{"compound": "CO2* → CO* + O* on the Ni/Si-terminated NiSi(010) surface (lattice parameters b < a < c)", "method": "harmonic transition-state theory on optB88-vdW//rev-vdW-DF2", "remark": "the same calculation in rev-vdW-DF2 missed its lab check on barriers", "log10 of the forward rate constant in s⁻¹ (200 °C)": 8.3, "log10 of the forward rate constant in s⁻¹ (300 °C)": 9.2, "log10 of the forward rate constant in s⁻¹ (400 °C)": 9.9, "log10 of the backward rate constant in s⁻¹ (300 °C, per site at unit coverages)": 1.9, "log10 of the reaction probability per collision from the gas (300 °C)": 0.0}
{"compound": "monoclinic gallium oxide", "system": "substitutional Zr on the Ga site (Zr_{Ga}), 4i Wyckoff site, 6 O neighbours, mean distance 2.00 Å", "method": "DD-RSH-CAM + a hydrogenic model with r2SCAN's band mass", "remark": "less sure for a partly filled d or f shell; the host's gap may be too wide; this method missed its lab check", "transition level above valence band (+1/0) [eV]": 5.71, "transition level below conduction band (+1/0) [eV]": 0.03}
{"compound": "Cl adsorbed on clean Ru(0001), coverage 5.3 nm⁻²", "system": "removal of one surface atom as RuCl4(g), 0.76 nm² supercell", "method": "RPBE//r2SCAN+rVV10", "remark": "not checked against measurements; an upper bound", "removal energy (at the easiest site found, with any ligands taken from the surface) [eV]": 7.74}
{"compound": "O adsorbed on clean Cu(111), coverage 1.5 nm⁻²", "system": "0.66 nm² supercell", "method": "r2SCAN+rVV10", "mean Bader charge (added O bonded to 3 Cu, in an fcc hollow) [e]": -1.01, "mean O-Cu bond length (added O bonded to 3 Cu, in an fcc hollow) [Å]": 1.869}
{"compound": "the reaction Ta(N(CH3)2)5* → Ta(CH3NCH2)(N(CH3)2)4* + H* on N-terminated ε-TaN(10-11)", "method": "harmonic transition-state theory on RPBE//rev-vdW-DF2", "remark": "the reactant is unbound in this method, so this means little", "log10 of the forward rate constant in s⁻¹ (200 °C)": 9.0, "log10 of the forward rate constant in s⁻¹ (300 °C)": 9.7, "log10 of the forward rate constant in s⁻¹ (400 °C)": 10.1}
{"compound": "titanium at the coincidence-lattice interface of molybdenum (110) with the (0001) face of β-phase Si3N4", "system": "A = 1.05 nm² per solute, coincidence lattice of 15:2 surface meshes, azimuthal rotation 19.5°, Si3N4 strained by 3.6% and 1.5%", "method": "RPBE", "remark": "not checked against measurements; an idealized interface, with no sites tried inside the Si3N4", "segregation energy from a substitutional site in bulk Mo (negative if bound) (most stable site) [eV]": -0.56}
{"compound": "elementary step BHF* + * → BF* + H* on Pt(111)", "method": "r2SCAN+rVV10//rev-vdW-DF2", "remark": "not checked against measurements", "reaction energy (each species adsorbed separately) [eV]": -1.62}
{"compound": "gaseous Sn(SH)4", "system": "name: tetrakis(sulfanyl)tin", "method": "binary-encounter-Bethe (BEB) theory on Hartree-Fock orbitals with an ωB97M-V threshold", "remark": "not checked against measurements", "peak total electron-impact ionization cross section [Å²]": 18.8, "electron energy at the peak of the ionization cross section [eV]": 62}
{"compound": "(101) surface of α-cristobalite SiO2 at a coverage of 4.9 NH2 nm⁻²", "system": "reaction N-H* + SiMe3(NMe2) → N-SiMe3* + HNMe2 (SiMe3(NMe2) = (dimethylamino)trimethylsilane), 1.63 nm² supercell, gas pressure 10 Pa", "method": "transition-state theory on r2SCAN+rVV10", "remark": "this method missed its lab check on sticking probabilities; the slab has a lower form; the surface is metastable, as it has a lower form", "Arrhenius activation energy of the reaction from the adsorbed state (250 °C) [eV]": 1.30, "log10 of the prefactor of the reaction from the adsorbed state in s⁻¹ (250 °C)": 10.5, "log10 of the rate constant of the reaction from the adsorbed state in s⁻¹ (250 °C)": -2.0, "log10 of the reverse rate constant in s⁻¹ (250 °C)": -3.7, "log10 of the reaction probability per collision (250 °C)": -13.9}
{"compound": "polar orthorhombic HfO2 (space group 29) with cation-site Er at 18.8% and compensating O vacancies on 4.69% of the O sublattice", "system": "fully relaxed, single Hf26Er6O61 SQS", "method": "r2SCAN", "remark": "not checked against measurements; the polar phase is strongly distorted", "mean optical permittivity": 4.53}
{"compound": "Hf–O scission in HfO2 by NH2OH(aq) (attacking atom: O, cluster model: Hf(OH)3-OHf(OH)3)", "system": "3 additional explicit water molecules, 1 M etchant, pathway in which the metal first binds the incoming group", "method": "LC-ωPBE-D3(BJ)/SMD//B3LYP-D4", "remark": "this method missed its lab check; the metal has fewer neighbors than in many solids, so may react far more easily than its film; the metal may hold too few waters; ωB97M-V's barriers on metals are below measured ones; forms with a further bridge, which can be much lower, were left out", "Gibbs energy barrier at 25 °C (largest rise from the reactants or any minimum reached first, even off the path) [kJ/mol]": 75.0, "log10 of the Eyring rate per bond in s⁻¹ (25 °C, 1 mol/L of etchant)": -0.4}
{"compound": "AbC BcA-stacked parallel HfS2-on-ZrS2 heterobilayer", "system": "sites labeled bottom to top, uppercase for anions and lowercase for cations, strained to the same lattice parameter", "method": "HSE06-D3(BJ) on r2SCAN+rVV10 geometries", "remark": "not checked against measurements; sensitive to the layer spacing, which this method didn't relax", "energy relative to AbC AbC stacking [meV per unit cell]": 32.19}
{"compound": "Si(111), with one H on each top Si atom", "system": "etch step (*Si)3SiH + Cl2(g) → (*Si)2SiHCl + *SiCl (Cl2 breaking the Si-Si back bond), 1.15 nm² cell", "method": "RPBE//r2SCAN+rVV10", "remark": "not checked against measurements; a ligand bridges two atoms, which the equation doesn't show; other bonds change too", "reaction energy (from the separated reactants to the product) [eV]": 0.06}
{"compound": "t-phase Hf0.5Zr0.5O2 (P42/nmc) with 3.12% Ba (cation-site basis) and 1.56% compensating O vacancies (O-site basis)", "system": "coherent with the (111) plane of the polar phase at 0% biaxial strain, in its own most stable orientation, one SQS supercell (Zr16Hf15BaO63)", "method": "LDA", "remark": "the same calculation in r2SCAN+rVV10 missed its lab check; the tetragonal cell is distorted, and is tetragonal only on average", "mean static permittivity (at fixed strain)": 32.4, "static permittivity normal to the film (at fixed strain, with its fourfold axis at about 55° to the film's normal)": 30.9, "lowest principal static permittivity (at fixed strain)": 26.7, "middle principal static permittivity (at fixed strain)": 32.6, "highest principal static permittivity (at fixed strain)": 37.8}
{"compound": "amorphous InGaZnO4 quenched at 3 K/ps", "system": "O atom (bonded to 1 In, 1 Ga and 2 Zn; 4.00 Å from the defect) at interstitial H (charge +1; as a hydroxyl; nearest metals Zn at 2.4 Å, In at 2.6 Å, In at 2.7 Å, Zn at 2.9 Å and Zn at 3.0 Å)", "method": "LAK on r2SCAN geometries", "remark": "such values missed their lab check; a learned potential made the glass", "quadrupole coupling C_Q of ¹⁷O [MHz]": -2.76}
{"compound": "gaseous SiMe3(iPr)", "method": "PBE0-D3(BJ)", "dipole moment [D]": 0.13, "HOMO energy [eV]": -7.50, "calculated HOMO-LUMO gap [eV]": 7.26, "zero-point energy [kJ/mol]": 536.4, "standard entropy at 298 K [J/(mol K)]": 430, "harmonic wavenumber of the strongest infrared band [cm-1]": 852}